Simulation summary

compound, symmetry, theory, Rashba parameter at the conduction band minimum (r2SCAN) [eV Å], single-axis share of the spin texture at the conduction band minimum in r²SCAN [%], overall uniaxial spin fraction at the conduction band minimum in r²SCAN [%], valence-band-edge valley splitting calculated with r²SCAN [meV]
AgAlTe2, Pmc21, r2SCAN with spin-orbit coupling, 0.12, 75, 75, 0.000
orthorhombic HgInTe2Br, "Pmn21, no. 31", r2SCAN with spin-orbit coupling, 0.83, 85, 85, 0.000
monoclinic CsGe2Br5, "Cm, no. 8", r2SCAN with spin-orbit coupling, 0.24, 96, 92, 0.000